{"formula": "Sb hop across Si-O-Si unit no. 1 (119°), along Si(IV)-O-Si(IV), in SiO2 glass (model A)", "xc": "r2SCAN (CP2K, relaxed, arrangements: 3, test path: True)", "diffusion barrier [eV]": 0.21}
{"formula": "substitutional Sn on Si site 1 of plane 4, with 4 Si nearest neighbors, in sample 14 of an amorphous Ti0.50Si0.50 contact to Si", "xc": "HSE06 + SOC", "segregation energy ΔE_seg vs. bulk [eV]": 0.01, "ΦBn shift [eV]": 0.02}
{"formula": "C for Si in the film (site 11, with 7 Ti and 2 Si as neighbours) at a contact of amorphous Ti0.50Si0.50 on Si, sample 7", "xc": "a tunnelling model on HSE06 + SOC", "log10 of the specific contact resistivity in Ω·cm²": -8.94}
{"formula": "H3Si–Br bond activation via BF insertion", "xc": "CCSD(T) at the basis limit", "ΔE‡_ins [kJ/mol]": 51.91, "ΔE_rxn [kJ/mol]": -164.54}
{"formula": "(11-23) GB in Ru with C inserted in interstice 1", "xc": "r2SCAN (CP2K, on a learned potential's structure, mesh ang: 28, transmission mesh ang: 130)", "specific resistance [fΩ m²]": 0.67}
{"formula": "the insertion of BF into H3C-SiH3", "xc": "CCSD(T) (Psi4, basis: def2-TZVPD)", "singlet–triplet separation of the inserting reagent [kJ/mol]": 345.02}
{"formula": "Se for Si in plane 2 (site 1, with 4 Si as neighbours) at a contact of amorphous Ti0.50Si0.50 on Si, sample 14", "xc": "HSE06 + SOC", "segregation energy ΔE_seg vs. bulk [eV]": -1.83, "ΦBn shift [eV]": -0.05}
{"formula": "O on Ni(111) under +2% strain", "xc": "r2SCAN (our DFT code, free layers: 2, k points: 12, layers: 4)", "adsorption energy E_ads of O at 1/4 monolayer [eV]": -2.70}
{"formula": "insertion reaction of SiH2 with the H3Si–NH2 σ bond", "xc": "CCSD(T) at the basis limit", "BE of the complex [kJ/mol]": 94.08, "ΔE‡_ins [kJ/mol]": -42.19, "ΔE_rxn [kJ/mol]": -217.10}
{"formula": "substitutional Al on Si site 4 of plane 4, with 4 Si nearest neighbors, in sample 9 of an amorphous Ti0.50Si0.50 contact to Si", "xc": "r2SCAN (our DFT code, unrelaxed, k points: 4)", "segregation energy ΔE_seg vs. bulk [eV]": -0.95, "ΦBn shift [eV]": 0.576}
{"formula": "oxygen on Pt(111) at +2% strain, after 10 L of O2 at 450 K", "xc": "kinetic Monte Carlo on the mean of r2SCAN and BEEF-vdW", "atomic oxygen coverage Θ [ML]": 0.17}
{"formula": "Cu Σ13(320) GB with interstitial C at site 2", "xc": "DFT-r2SCAN", "excess volume [Å]": 0.418, "specific resistance [fΩ m²]": 0.643}
{"formula": "oxygen on Sc(0001) at -2% strain", "xc": "BEEF-vdW (VASP, free layers: 2, k points: 12, layers: 4)", "adsorption energy E_ads of O at 1/4 monolayer [eV]": -6.13, "incremental adsorption energy of O from 1/4 to 1/2 ML coverage [eV]": -6.12}
{"formula": "S–O co-doped Σ13(510) boundary of molybdenum (S in interstice 1, O in interstice 2)", "xc": "PET-MAD (a learned potential)", "E_seg per defect [eV]": -2.61, "excess volume [Å]": 0.688}
{"formula": "Σ27(552) CSL boundary in molybdenum with interstice 2 occupied by C and the tight-site host atom replaced by S", "xc": "DFT-r2SCAN", "E_seg per defect [eV]": -2.43, "grain boundary energy (GBE) [J/m^2]": 0.14, "excess volume [Å]": 0.688, "specific resistance [fΩ m²]": 1.084}
{"formula": "O_ads on Zr(0001) (O2 dose 10 L, dosing temperature 450 K)", "xc": "kinetic Monte Carlo on r2SCAN (VASP)", "atomic oxygen coverage Θ [ML]": 0.25}
{"formula": "(11-21) boundary between two Ru grains", "xc": "DFT-r2SCAN", "grain boundary energy (GBE) [J/m^2]": 1.02, "excess volume [Å]": 0.0537, "specific resistance [fΩ m²]": 0.409}
{"formula": "insertion reaction of P(OH) with the H3Si–SiH3 σ bond", "xc": "CCSD(T) (PySCF, basis: cc-pV(T+d)Z)", "singlet–triplet separation of the inserting reagent [kJ/mol]": -70.24}
{"formula": "gallium substituted for silicon at site 3 (next to 2 Ge and 2 Si) in atomic plane 2 of wide sample 6 of an amorphous Ti0.50(Si,Ge)0.50 contact on Si0.5Ge0.5", "xc": "HSE06 (VASP, unrelaxed)", "segregation energy ΔE_seg vs. bulk [eV]": -0.42, "ΦBn shift [eV]": 0.254}
{"formula": "N diffusion step along O-Si⁴⁺-O in a-SiO2 (model A, site 77, θ(Si-O-Si) = 137°, 126°)", "xc": "HSE06 (VASP, on a learned potential's structure)", "hop reaction energy (EFS − EIS) [eV]": -0.720}
{"formula": "W Σ3(112) GB with interstitial O at site 1", "xc": "r2SCAN (our DFT code, on a learned potential's structure, mesh ang: 32, spin orbit: True)", "E_seg per defect [eV]": -1.65}
{"formula": "sample 1 of the Si0.5Ge0.5/amorphous Ti0.62(Si,Ge)0.38 junction with Si replaced by P at site 3 of plane 1 (neighbour shell of 2 Ti, 1 Ge and 2 Si)", "xc": "a tunnelling model on HSE06 + SOC", "log10 of the specific contact resistivity in Ω·cm²": -8.97}
{"formula": "substitutional As on Ge site 5 (5 Ti, 1 Ge and 1 Si neighbors) in the amorphous Ti0.33(Si,Ge)0.67 contact film on Si0.5Ge0.5 (sample 2)", "xc": "HSE06 (VASP, unrelaxed, k points: 2)", "segregation energy ΔE_seg vs. bulk [eV]": -1.18, "ΦBn shift [eV]": -0.067}
{"formula": "Cl2HSi–Cl bond activation via BF insertion", "xc": "CCSD(T) at the basis limit", "ΔE‡_ins [kJ/mol]": 48.97, "ΔE_rxn [kJ/mol]": -163.30}